Relaxed structures from a DFT study of the etch step (*N)2(*NH)Si(NH2) + HF(g) + H2O(g) → (*N)(*NH)SiF(NH2) + *NH + H2O(g) (HF breaking the Si-N back bond (to *N), with H2O as the proton's relay) on amorphous Si3N4 with 4.3 NH2 and 4.3 NH per nm²

They can include metastable forms, forms that only their symmetry keeps from distorting, and reference structures, such as a clean host or a free molecule. Many lattices were held, and may come from another functional. Learned potentials proposed many of the starting structures, and made any amorphous part.

A slab (1 F, 31 H, 46 N, 1 O and 31 Si atoms), relaxed in r2SCAN+rVV10 with the first 39 atoms held:
110
Lattice="10.7284 0 0 0.5929 10.8538 0 0 0 25" pbc="T T F"
H 2.188 4.547 6
H 5.754 2.33 6.18
H 10.494 4.261 6.169
H 3.997 7.335 6.398
H 6.981 8.052 6.418
H 3.483 2.948 6.589
H 6.258 10.457 6.727
H 5.228 4.859 6.786
Si 1.007 4.577 6.898
H 1.956 8.568 7.009
H 10.335 1.802 7.179
N 3.734 6.919 7.282
Si 5.192 1.868 7.478
N 3.711 2.662 7.536
N 8.811 6.255 7.483
H 2.967 10.382 7.474
N 5.474 0.144 7.553
H 8.732 0.884 7.606
H 11.187 8.916 7.608
N 0.959 6.191 7.706
Si 7.428 7.49 7.714
N 8.138 0.096 7.828
Si 4.791 5.75 7.882
Si 2.231 7.385 7.867
N 10.335 8.554 8.019
N 1.193 3.546 8.275
Si 10.277 6.88 8.401
N 3.258 10.443 8.433
Si 10.619 2.415 8.501
N 6.178 6.616 8.522
Si 6.697 0.455 8.707
N 6.376 2.136 8.839
Si 2.889 3.427 8.774
Si 9.291 9.658 8.783
Si 8.696 4.95 8.914
N 7.897 8.588 8.904
N 9.094 3.269 8.985
N 3.942 4.813 9.137
N 2.371 7.853 9.543
Si 2.253 0.796 9.61
N 0.534 1.136 9.562
Si 3.485 9.257 9.632
Si 7.495 3.031 9.835
N 9.808 5.957 9.788
N 7.27 4.74 9.883
N 3.071 2.262 9.996
N 4.982 8.642 10.029
Si 6.646 8.912 10.044
Si 6.428 6.202 10.217
N 7.101 10.53 10.346
N 9.641 10.516 10.322
Si 3.909 5.109 10.814
N 3.402 10.559 10.806
Si 10.52 0.264 10.9
Si 1.957 7.077 11.11
N 7.044 7.586 11.092
N 5.011 6.281 11.239
N 2.286 5.352 11.267
N 7.781 2.465 11.457
Si 10.031 5.746 11.454
Si 8.418 10.335 11.523
Si 3.648 2.454 11.614
N 4.631 3.799 11.592
Si 4.719 7.934 11.639
N 0.963 9.683 11.623
N 11.101 7.061 11.771
N 10.526 4.118 11.854
N 4.735 1.269 12.207
N 3.04 7.995 12.151
Si 4.388 10.699 12.22
N 10.481 1.357 12.269
Si 9.425 2.775 12.285
H 5.084 4.109 12.439
Si 1.468 4.272 12.407
Si 10.62 8.582 12.44
N 8.938 8.858 12.379
Si 6.443 1.763 12.54
N 8.698 5.999 12.492
N 2.227 2.698 12.583
Si 7.897 7.492 12.567
N 5.287 9.284 12.6
Si 2.144 9.362 12.847
N 7.388 0.398 12.909
Si 1.263 1.409 13.222
H 8.621 5.327 13.249
N 2.97 10.833 13.326
H 5.519 9.137 13.576
H 7.813 10.689 13.737
N 6.139 2.727 13.949
N 8.973 3.156 13.923
N 0.857 8.828 13.884
N 1.647 4.99 13.957
N 7.007 7.451 14.028
H 5.233 3.163 14.054
H 1.391 5.962 14.063
H 6.875 3.349 14.267
H 8.579 2.355 14.411
H 9.81 3.407 14.444
H 6.997 6.582 14.541
H 0.933 8.205 14.676
H 6.984 8.238 14.665
H 3.519 0.438 14.805
N 0.798 1.836 14.829
H 1.384 4.444 14.767
H 4.735 1.419 14.975
H 10.786 1.26 15.213
O 4.226 0.725 15.434
H 1.569 1.834 15.49
F 6.656 9.961 15.462
H 5.877 10.576 15.514

A slab (1 F, 29 H, 46 N and 31 Si atoms), relaxed in r2SCAN+rVV10 with the first 39 atoms held:
107
Lattice="10.7284 0 0 0.5929 10.8538 0 0 0 25" pbc="T T F"
H 2.188 4.547 6
H 5.754 2.33 6.18
H 10.494 4.261 6.169
H 3.997 7.335 6.398
H 6.981 8.052 6.418
H 3.483 2.948 6.589
H 6.258 10.457 6.727
H 5.228 4.859 6.786
Si 1.007 4.577 6.898
H 1.956 8.568 7.009
H 10.335 1.802 7.179
N 3.734 6.919 7.282
Si 5.192 1.868 7.478
N 3.711 2.662 7.536
N 8.811 6.255 7.483
H 2.967 10.382 7.474
N 5.474 0.144 7.553
H 8.732 0.884 7.606
H 11.187 8.916 7.608
N 0.959 6.191 7.706
Si 7.428 7.49 7.714
N 8.138 0.096 7.828
Si 4.791 5.75 7.882
Si 2.231 7.385 7.867
N 10.335 8.554 8.019
N 1.193 3.546 8.275
Si 10.277 6.88 8.401
N 3.258 10.443 8.433
Si 10.619 2.415 8.501
N 6.178 6.616 8.522
Si 6.697 0.455 8.707
N 6.376 2.136 8.839
Si 2.889 3.427 8.774
Si 9.291 9.658 8.783
Si 8.696 4.95 8.914
N 7.897 8.588 8.904
N 9.094 3.269 8.985
N 3.942 4.813 9.137
N 2.371 7.853 9.543
Si 2.231 0.791 9.617
N 0.515 1.138 9.574
Si 3.467 9.253 9.63
Si 7.532 3.033 9.788
N 9.806 5.944 9.781
N 7.254 4.732 9.861
N 3.074 2.245 10.012
N 4.956 8.628 10.045
Si 6.627 8.9 10.041
Si 6.424 6.192 10.213
N 7.042 10.534 10.343
N 9.595 10.564 10.328
Si 3.941 5.053 10.835
N 3.326 10.531 10.813
Si 10.489 0.274 10.921
Si 1.949 7.051 11.09
N 7.04 7.573 11.078
N 8.076 2.546 11.347
N 2.323 5.339 11.278
N 5.017 6.252 11.252
Si 10.039 5.736 11.447
Si 8.337 10.399 11.507
N 4.648 3.728 11.623
Si 4.664 7.898 11.639
N 0.896 9.668 11.621
Si 3.63 2.407 11.657
N 11.087 7.06 11.714
N 10.611 4.141 11.847
H 7.318 2.587 12.02
N 2.982 7.967 12.165
N 10.497 1.352 12.307
Si 9.538 2.827 12.277
N 8.886 8.899 12.343
Si 4.187 10.586 12.289
N 4.523 1.138 12.379
Si 1.517 4.28 12.431
Si 10.547 8.559 12.378
H 5.079 3.994 12.499
N 8.717 6.019 12.497
Si 7.888 7.501 12.546
N 2.214 2.68 12.616
N 5.2 9.227 12.629
N 7.267 0.382 12.949
Si 2.023 9.297 12.879
H 8.632 5.314 13.231
Si 1.249 1.389 13.265
N 2.819 10.744 13.38
Si 5.81 1.095 13.473
H 5.349 9.059 13.616
H 8.391 10.842 13.72
F 6.13 2.649 13.825
N 8.943 3.283 13.839
N 0.723 8.743 13.877
N 1.707 5.03 13.966
H 1.567 6.031 14.002
N 7.024 7.508 14.035
H 8.109 2.832 14.189
H 9.671 3.257 14.546
H 7.038 6.673 14.602
H 0.781 8.041 14.601
H 7.043 8.337 14.612
H 1.293 4.576 14.769
N 5.329 0.322 14.926
N 0.775 1.897 14.855
H 4.386 0.494 15.253
H 0.125 1.266 15.311
H 1.562 2.042 15.478
H 5.966 0.287 15.71

A slab (1 F, 31 H, 46 N, 1 O and 31 Si atoms), relaxed in r2SCAN+rVV10 with the first 39 atoms held:
110
Lattice="10.7284 0 0 0.5929 10.8538 0 0 0 22.5" pbc="T T F"
H 2.188 4.547 6
H 5.754 2.33 6.18
H 10.494 4.261 6.169
H 3.997 7.335 6.398
H 6.981 8.052 6.418
H 3.483 2.948 6.589
H 6.258 10.457 6.727
H 5.228 4.859 6.786
Si 1.007 4.577 6.898
H 1.956 8.568 7.009
H 10.335 1.802 7.179
N 3.734 6.919 7.282
Si 5.192 1.868 7.478
N 3.711 2.662 7.536
N 8.811 6.255 7.483
H 2.967 10.382 7.474
N 5.474 0.144 7.553
H 8.732 0.884 7.606
H 11.187 8.916 7.608
N 0.959 6.191 7.706
Si 7.428 7.49 7.714
N 8.138 0.096 7.828
Si 4.791 5.75 7.882
Si 2.231 7.385 7.867
N 10.335 8.554 8.019
N 1.193 3.546 8.275
Si 10.277 6.88 8.401
N 3.258 10.443 8.433
Si 10.619 2.415 8.501
N 6.178 6.616 8.522
Si 6.697 0.455 8.707
N 6.376 2.136 8.839
Si 2.889 3.427 8.774
Si 9.291 9.658 8.783
Si 8.696 4.95 8.914
N 7.897 8.588 8.904
N 9.094 3.269 8.985
N 3.942 4.813 9.137
N 2.371 7.853 9.543
Si 2.245 0.789 9.606
N 0.53 1.134 9.563
Si 3.49 9.249 9.627
Si 7.503 3.038 9.821
N 9.804 5.959 9.782
N 7.266 4.739 9.874
N 3.076 2.247 9.998
N 4.977 8.621 10.016
Si 6.638 8.913 10.044
Si 6.426 6.202 10.22
N 7.076 10.541 10.348
N 9.627 10.531 10.317
Si 3.922 5.093 10.825
N 3.422 10.564 10.795
Si 10.512 0.258 10.903
Si 1.964 7.072 11.108
N 7.023 7.591 11.103
N 2.3 5.348 11.274
N 5.016 6.267 11.252
N 7.839 2.496 11.444
Si 10.027 5.747 11.445
Si 8.408 10.332 11.521
Si 3.588 2.475 11.625
N 4.626 3.765 11.585
Si 4.735 7.927 11.647
N 0.951 9.668 11.607
N 10.547 4.126 11.825
N 11.105 7.052 11.761
N 3.04 7.997 12.147
Si 4.316 10.639 12.249
N 10.484 1.353 12.268
Si 9.475 2.795 12.281
N 8.928 8.851 12.346
N 4.66 1.285 12.407
Si 1.466 4.291 12.419
Si 10.601 8.571 12.42
H 5.076 3.98 12.477
N 8.681 5.984 12.463
Si 6.604 1.837 12.552
N 2.199 2.704 12.603
Si 7.895 7.487 12.58
N 5.269 9.283 12.599
N 7.398 0.399 12.903
Si 2.109 9.336 12.855
Si 1.244 1.397 13.241
H 8.669 5.373 13.274
N 2.91 10.811 13.313
H 4.499 1.404 13.468
H 5.736 9.315 13.514
H 7.665 10.695 13.716
N 6.242 2.964 13.776
N 9.047 3.205 13.915
N 0.819 8.809 13.875
N 1.607 5.005 13.964
H 7.023 3.542 14.068
H 1.384 5.98 14.097
N 7.133 7.498 14.085
H 9.887 3.498 14.409
H 8.662 2.433 14.451
H 5.643 2.688 14.547
H 6.673 6.686 14.464
H 6.972 8.352 14.623
H 0.862 8.206 14.682
N 0.802 1.838 14.846
H 1.46 4.452 14.795
F 6.589 10.076 14.908
H 5.078 0.314 15.15
H 3.543 0.609 15.08
O 4.388 1.08 15.119
H 0.081 1.264 15.269
H 1.583 1.898 15.492

A slab (1 F, 31 H, 46 N, 1 O and 31 Si atoms), relaxed in r2SCAN+rVV10 with the first 39 atoms held:
110
Lattice="10.7284 0 0 0.5929 10.8538 0 0 0 22.5" pbc="T T F"
H 2.188 4.547 6
H 5.754 2.33 6.18
H 10.494 4.261 6.169
H 3.997 7.335 6.398
H 6.981 8.052 6.418
H 3.483 2.948 6.589
H 6.258 10.457 6.727
H 5.228 4.859 6.786
Si 1.007 4.577 6.898
H 1.956 8.568 7.009
H 10.335 1.802 7.179
N 3.734 6.919 7.282
Si 5.192 1.868 7.478
N 3.711 2.662 7.536
N 8.811 6.255 7.483
H 2.967 10.382 7.474
N 5.474 0.144 7.553
H 8.732 0.884 7.606
H 11.187 8.916 7.608
N 0.959 6.191 7.706
Si 7.428 7.49 7.714
N 8.138 0.096 7.828
Si 4.791 5.75 7.882
Si 2.231 7.385 7.867
N 10.335 8.554 8.019
N 1.193 3.546 8.275
Si 10.277 6.88 8.401
N 3.258 10.443 8.433
Si 10.619 2.415 8.501
N 6.178 6.616 8.522
Si 6.697 0.455 8.707
N 6.376 2.136 8.839
Si 2.889 3.427 8.774
Si 9.291 9.658 8.783
Si 8.696 4.95 8.914
N 7.897 8.588 8.904
N 9.094 3.269 8.985
N 3.942 4.813 9.137
N 2.371 7.853 9.543
Si 2.245 0.789 9.607
N 0.531 1.132 9.559
Si 3.491 9.249 9.626
Si 7.505 3.037 9.821
N 9.8 5.965 9.78
N 7.267 4.739 9.875
N 3.065 2.253 10.009
N 4.979 8.62 10.015
Si 6.638 8.913 10.044
Si 6.428 6.202 10.219
N 7.077 10.541 10.348
N 9.628 10.532 10.317
Si 3.927 5.089 10.825
N 3.427 10.564 10.792
Si 10.515 0.258 10.902
Si 1.969 7.067 11.112
N 7.023 7.592 11.103
N 2.308 5.342 11.286
N 5.018 6.265 11.252
N 7.842 2.491 11.442
Si 10.022 5.752 11.438
Si 8.41 10.331 11.52
Si 3.587 2.479 11.636
N 4.633 3.762 11.584
Si 4.74 7.927 11.646
N 0.953 9.666 11.603
N 10.542 4.128 11.796
N 11.107 7.047 11.764
N 3.044 7.994 12.149
Si 4.32 10.64 12.248
N 10.494 1.357 12.264
Si 9.479 2.796 12.282
N 8.931 8.849 12.343
N 4.661 1.287 12.412
Si 1.438 4.286 12.418
Si 10.604 8.572 12.418
H 5.109 3.974 12.463
N 8.682 5.985 12.463
Si 6.611 1.835 12.554
N 2.208 2.722 12.639
Si 7.895 7.487 12.58
N 5.275 9.284 12.594
N 7.402 0.397 12.905
Si 2.113 9.338 12.852
Si 1.246 1.396 13.259
H 8.663 5.363 13.266
N 2.915 10.81 13.307
H 4.503 1.402 13.476
H 5.731 9.315 13.515
H 7.669 10.692 13.717
N 6.259 2.971 13.775
N 9.073 3.24 13.909
N 0.821 8.813 13.872
N 1.354 4.953 14.003
H 7.064 3.518 14.068
H 1.149 5.943 14.058
N 7.126 7.496 14.081
H 9.913 3.605 14.359
H 8.759 2.467 14.488
H 6.713 6.669 14.481
H 5.676 2.684 14.555
H 2.114 4.728 14.632
H 6.962 8.345 14.625
H 0.867 8.209 14.68
N 0.767 1.773 14.855
F 6.571 10.076 14.907
H 5.071 0.32 15.148
H 3.539 0.671 15.124
O 4.403 1.107 15.12
H 0.138 1.115 15.298
H 1.494 2.044 15.505

A slab (1 F, 31 H, 46 N, 1 O and 31 Si atoms), relaxed in r2SCAN+rVV10 with the first 39 atoms held:
110
Lattice="10.7284 0 0 0.5929 10.8538 0 0 0 22.5" pbc="T T F"
H 2.188 4.547 6
H 5.754 2.33 6.18
H 10.494 4.261 6.169
H 3.997 7.335 6.398
H 6.981 8.052 6.418
H 3.483 2.948 6.589
H 6.258 10.457 6.727
H 5.228 4.859 6.786
Si 1.007 4.577 6.898
H 1.956 8.568 7.009
H 10.335 1.802 7.179
N 3.734 6.919 7.282
Si 5.192 1.868 7.478
N 3.711 2.662 7.536
N 8.811 6.255 7.483
H 2.967 10.382 7.474
N 5.474 0.144 7.553
H 8.732 0.884 7.606
H 11.187 8.916 7.608
N 0.959 6.191 7.706
Si 7.428 7.49 7.714
N 8.138 0.096 7.828
Si 4.791 5.75 7.882
Si 2.231 7.385 7.867
N 10.335 8.554 8.019
N 1.193 3.546 8.275
Si 10.277 6.88 8.401
N 3.258 10.443 8.433
Si 10.619 2.415 8.501
N 6.178 6.616 8.522
Si 6.697 0.455 8.707
N 6.376 2.136 8.839
Si 2.889 3.427 8.774
Si 9.291 9.658 8.783
Si 8.696 4.95 8.914
N 7.897 8.588 8.904
N 9.094 3.269 8.985
N 3.942 4.813 9.137
N 2.371 7.853 9.543
N 0.52 1.105 9.514
Si 2.237 0.784 9.606
Si 3.483 9.251 9.627
Si 7.511 3.035 9.826
N 9.796 5.962 9.784
N 7.263 4.736 9.878
N 3.029 2.254 10.012
N 4.972 8.624 10.036
Si 6.641 8.91 10.054
Si 6.424 6.202 10.217
N 7.078 10.534 10.345
N 9.619 10.559 10.322
Si 3.952 5.082 10.835
N 3.333 10.528 10.807
Si 10.538 0.233 10.87
Si 1.964 7.087 11.109
N 7.063 7.568 11.079
N 2.341 5.378 11.298
N 5.028 6.274 11.268
N 8.082 2.61 11.432
Si 10.042 5.793 11.435
Si 8.381 10.401 11.524
Si 3.61 2.441 11.632
N 4.638 3.746 11.577
N 0.913 9.658 11.631
Si 4.695 7.93 11.664
N 10.646 4.217 11.839
N 11.1 7.078 11.758
Si 9.71 2.826 12.073
N 10.629 1.384 12.178
N 3.008 7.997 12.172
N 4.502 1.187 12.317
Si 4.233 10.614 12.271
H 5.18 3.894 12.427
Si 10.55 8.588 12.426
N 8.885 8.896 12.357
Si 1.54 4.344 12.462
N 8.706 6.001 12.497
Si 7.882 7.51 12.568
N 5.221 9.259 12.626
N 2.238 2.77 12.672
N 7.476 0.487 12.93
Si 2.053 9.32 12.891
Si 7.446 2.147 12.994
Si 1.311 1.411 13.259
H 4.678 1.385 13.307
H 8.961 5.704 13.434
N 2.845 10.772 13.373
H 5.749 9.346 13.503
N 8.993 2.813 13.749
H 7.683 10.779 13.721
N 6.276 2.988 13.9
N 0.753 8.785 13.895
N 1.455 5.014 14.054
H 1.23 6.003 14.088
N 7.165 7.492 14.104
H 8.882 3.727 14.176
H 9.604 2.248 14.371
H 5.576 2.468 14.439
H 6.611 3.767 14.449
H 6.488 6.786 14.353
H 2.283 4.857 14.617
H 6.999 8.378 14.596
H 0.776 8.188 14.707
N 0.705 1.779 14.842
F 6.671 10.066 14.849
H 5.165 0.344 15.222
H 3.667 0.794 15.179
O 4.556 1.153 15.288
H 1.088 2.605 15.287
H 0.698 1.004 15.494

A slab (1 F, 31 H, 46 N, 1 O and 31 Si atoms), relaxed in r2SCAN+rVV10 with the first 39 atoms held:
110
Lattice="10.7284 0 0 0.5929 10.8538 0 0 0 22.5" pbc="T T F"
H 2.188 4.547 6
H 5.754 2.33 6.18
H 10.494 4.261 6.169
H 3.997 7.335 6.398
H 6.981 8.052 6.418
H 3.483 2.948 6.589
H 6.258 10.457 6.727
H 5.228 4.859 6.786
Si 1.007 4.577 6.898
H 1.956 8.568 7.009
H 10.335 1.802 7.179
N 3.734 6.919 7.282
Si 5.192 1.868 7.478
N 3.711 2.662 7.536
N 8.811 6.255 7.483
H 2.967 10.382 7.474
N 5.474 0.144 7.553
H 8.732 0.884 7.606
H 11.187 8.916 7.608
N 0.959 6.191 7.706
Si 7.428 7.49 7.714
N 8.138 0.096 7.828
Si 4.791 5.75 7.882
Si 2.231 7.385 7.867
N 10.335 8.554 8.019
N 1.193 3.546 8.275
Si 10.277 6.88 8.401
N 3.258 10.443 8.433
Si 10.619 2.415 8.501
N 6.178 6.616 8.522
Si 6.697 0.455 8.707
N 6.376 2.136 8.839
Si 2.889 3.427 8.774
Si 9.291 9.658 8.783
Si 8.696 4.95 8.914
N 7.897 8.588 8.904
N 9.094 3.269 8.985
N 3.942 4.813 9.137
N 2.371 7.853 9.543
N 0.517 1.101 9.509
Si 2.237 0.786 9.609
Si 3.48 9.255 9.627
Si 7.514 3.033 9.823
N 9.791 5.963 9.785
N 7.262 4.733 9.878
N 3.019 2.26 10.022
N 4.974 8.638 10.06
Si 6.649 8.903 10.06
Si 6.424 6.197 10.214
N 7.079 10.531 10.349
N 9.618 10.556 10.322
Si 3.946 5.079 10.84
N 3.324 10.523 10.805
Si 10.54 0.232 10.866
Si 1.951 7.082 11.102
N 7.088 7.552 11.068
N 2.334 5.379 11.293
N 5.025 6.278 11.261
N 8.097 2.606 11.421
Si 10.045 5.786 11.437
Si 8.381 10.414 11.522
Si 3.613 2.431 11.649
N 4.621 3.751 11.598
N 0.904 9.653 11.624
N 11.089 7.085 11.744
Si 4.659 7.922 11.655
N 10.664 4.213 11.819
Si 9.728 2.827 12.061
N 10.629 1.376 12.174
N 2.989 7.981 12.182
N 4.51 1.173 12.294
Si 4.229 10.619 12.272
Si 10.544 8.588 12.421
N 8.873 8.917 12.383
H 5.169 3.877 12.45
Si 1.551 4.35 12.477
N 8.721 6.012 12.525
Si 7.887 7.516 12.556
N 5.233 9.24 12.636
N 2.23 2.757 12.697
N 7.493 0.527 12.925
Si 2.042 9.319 12.886
Si 7.467 2.2 12.995
H 4.783 1.256 13.303
Si 1.3 1.382 13.27
N 2.847 10.751 13.358
H 9.032 5.759 13.46
H 5.334 9.123 13.638
N 9.02 2.859 13.734
H 7.733 10.851 13.716
N 6.271 3.007 13.872
N 0.74 8.783 13.892
N 1.51 5.099 14.019
H 8.893 3.792 14.113
H 1.67 6.097 14.059
N 7.149 7.503 14.098
H 5.721 2.314 14.439
H 9.667 2.351 14.377
H 6.541 6.761 14.407
H 6.565 3.779 14.454
H 3.274 2.984 14.595
H 7.032 8.34 14.648
H 0.773 8.15 14.678
N 0.638 1.708 14.838
H 1.937 4.634 14.81
F 5.094 0.909 14.87
H 0.326 0.842 15.274
H 1.36 2.103 15.448
H 3.959 1.984 15.499
O 3.354 2.769 15.536

A slab (1 F, 31 H, 46 N, 1 O and 31 Si atoms), relaxed in r2SCAN+rVV10 with the first 39 atoms held:
110
Lattice="10.7284 0 0 0.5929 10.8538 0 0 0 22.5" pbc="T T F"
H 2.188 4.547 6
H 5.754 2.33 6.18
H 10.494 4.261 6.169
H 3.997 7.335 6.398
H 6.981 8.052 6.418
H 3.483 2.948 6.589
H 6.258 10.457 6.727
H 5.228 4.859 6.786
Si 1.007 4.577 6.898
H 1.956 8.568 7.009
H 10.335 1.802 7.179
N 3.734 6.919 7.282
Si 5.192 1.868 7.478
N 3.711 2.662 7.536
N 8.811 6.255 7.483
H 2.967 10.382 7.474
N 5.474 0.144 7.553
H 8.732 0.884 7.606
H 11.187 8.916 7.608
N 0.959 6.191 7.706
Si 7.428 7.49 7.714
N 8.138 0.096 7.828
Si 4.791 5.75 7.882
Si 2.231 7.385 7.867
N 10.335 8.554 8.019
N 1.193 3.546 8.275
Si 10.277 6.88 8.401
N 3.258 10.443 8.433
Si 10.619 2.415 8.501
N 6.178 6.616 8.522
Si 6.697 0.455 8.707
N 6.376 2.136 8.839
Si 2.889 3.427 8.774
Si 9.291 9.658 8.783
Si 8.696 4.95 8.914
N 7.897 8.588 8.904
N 9.094 3.269 8.985
N 3.942 4.813 9.137
N 2.371 7.853 9.543
N 0.514 1.099 9.512
Si 2.227 0.781 9.604
Si 3.48 9.256 9.629
N 9.801 5.956 9.787
Si 7.535 3.016 9.871
N 7.269 4.732 9.899
N 3.005 2.248 10.006
N 4.974 8.64 10.049
Si 6.648 8.913 10.055
Si 6.424 6.194 10.211
N 7.081 10.538 10.341
N 9.634 10.54 10.313
Si 3.932 5.081 10.834
N 3.337 10.534 10.815
Si 10.544 0.234 10.874
Si 1.947 7.08 11.105
N 7.07 7.565 11.075
N 2.315 5.372 11.292
N 5.022 6.272 11.255
Si 10.041 5.775 11.44
N 8.111 2.563 11.454
Si 8.389 10.455 11.503
Si 3.597 2.439 11.613
N 4.58 3.747 11.566
Si 4.67 7.917 11.642
N 0.916 9.651 11.628
N 11.083 7.081 11.753
N 10.625 4.202 11.887
Si 9.688 2.783 12.115
N 10.659 1.365 12.195
N 2.998 7.98 12.175
N 4.503 1.182 12.289
H 5.314 3.845 12.295
Si 4.235 10.61 12.287
Si 10.545 8.593 12.42
N 8.877 8.94 12.384
Si 1.531 4.332 12.474
N 8.71 6.038 12.511
Si 7.891 7.547 12.547
N 5.238 9.242 12.625
N 2.246 2.754 12.686
H 7.058 4.571 12.734
N 7.513 0.559 12.884
Si 2.049 9.308 12.888
H 4.988 1.409 13.15
Si 7.397 2.252 13.203
Si 1.323 1.384 13.281
N 6.634 3.817 13.262
H 8.929 5.675 13.432
N 2.859 10.742 13.386
H 5.438 9.052 13.6
H 7.974 10.821 13.697
N 9.052 2.729 13.837
N 0.747 8.776 13.895
H 6.18 4.12 14.113
N 1.475 4.986 14.075
H 1.193 5.959 14.118
N 7.082 7.55 14.064
H 3.531 3.03 14.349
H 9.008 3.612 14.336
H 9.639 2.087 14.395
H 6.73 6.705 14.488
H 2.328 4.878 14.618
F 6.581 1.887 14.664
H 0.793 8.141 14.678
H 7.287 8.257 14.753
N 0.782 1.738 14.885
O 4.028 3.324 15.133
H 1.018 2.667 15.221
H 4.79 2.729 15.184
H 1.054 1.052 15.577

A slab (1 F, 31 H, 46 N, 1 O and 31 Si atoms), relaxed in r2SCAN+rVV10 with the first 39 atoms held:
110
Lattice="10.7284 0 0 0.5929 10.8538 0 0 0 22.5" pbc="T T F"
H 2.188 4.547 6
H 5.754 2.33 6.18
H 10.494 4.261 6.169
H 3.997 7.335 6.398
H 6.981 8.052 6.418
H 3.483 2.948 6.589
H 6.258 10.457 6.727
H 5.228 4.859 6.786
Si 1.007 4.577 6.898
H 1.956 8.568 7.009
H 10.335 1.802 7.179
N 3.734 6.919 7.282
Si 5.192 1.868 7.478
N 3.711 2.662 7.536
N 8.811 6.255 7.483
H 2.967 10.382 7.474
N 5.474 0.144 7.553
H 8.732 0.884 7.606
H 11.187 8.916 7.608
N 0.959 6.191 7.706
Si 7.428 7.49 7.714
N 8.138 0.096 7.828
Si 4.791 5.75 7.882
Si 2.231 7.385 7.867
N 10.335 8.554 8.019
N 1.193 3.546 8.275
Si 10.277 6.88 8.401
N 3.258 10.443 8.433
Si 10.619 2.415 8.501
N 6.178 6.616 8.522
Si 6.697 0.455 8.707
N 6.376 2.136 8.839
Si 2.889 3.427 8.774
Si 9.291 9.658 8.783
Si 8.696 4.95 8.914
N 7.897 8.588 8.904
N 9.094 3.269 8.985
N 3.942 4.813 9.137
N 2.371 7.853 9.543
Si 2.256 0.792 9.618
N 0.535 1.144 9.572
Si 3.486 9.261 9.632
Si 7.497 3.03 9.839
N 9.805 5.95 9.783
N 7.27 4.738 9.885
N 3.08 2.253 9.988
N 4.978 8.633 10.02
Si 6.641 8.907 10.041
Si 6.428 6.199 10.219
N 7.091 10.527 10.339
N 9.635 10.533 10.319
Si 3.926 5.096 10.823
N 3.411 10.555 10.814
Si 10.513 0.284 10.906
Si 1.963 7.066 11.096
N 7.049 7.583 11.091
N 5.013 6.285 11.248
N 2.303 5.35 11.281
Si 10.03 5.741 11.448
N 7.792 2.464 11.464
Si 8.405 10.341 11.505
Si 3.654 2.448 11.609
N 4.639 3.787 11.586
Si 4.706 7.941 11.632
N 0.947 9.696 11.618
N 11.098 7.066 11.713
N 10.531 4.115 11.847
N 4.734 1.265 12.237
N 3.025 7.987 12.155
N 10.466 1.354 12.297
Si 9.429 2.787 12.297
Si 4.366 10.705 12.267
Si 1.465 4.271 12.398
Si 10.614 8.563 12.378
N 8.939 8.869 12.369
Si 6.442 1.787 12.534
H 5.093 4 12.472
N 8.701 6.004 12.488
N 2.223 2.697 12.555
Si 7.903 7.497 12.562
N 5.267 9.281 12.604
Si 2.131 9.364 12.83
N 7.369 0.393 12.908
Si 1.278 1.42 13.239
H 8.677 5.376 13.286
N 2.926 10.825 13.323
H 5.562 9.085 13.556
H 7.648 10.632 13.658
N 6.182 2.91 13.801
N 9.006 3.21 13.931
N 1.492 5.068 13.931
N 0.834 8.768 13.871
H 2.217 5.765 14.049
N 7.034 7.542 14.038
H 9.064 0.241 14.163
H 6.948 3.468 14.154
H 9.854 3.458 14.436
H 8.569 2.468 14.468
H 5.468 2.712 14.486
H 6.78 6.665 14.469
H 0.965 7.965 14.478
H 1.436 4.473 14.748
H 7.298 8.23 14.739
H 10.597 9.983 14.707
N 0.839 1.924 14.83
O 9.96 10.703 15.007
H 0.103 1.366 15.257
H 1.634 1.93 15.46
H 8.698 10.162 15.465
F 7.76 9.865 15.639
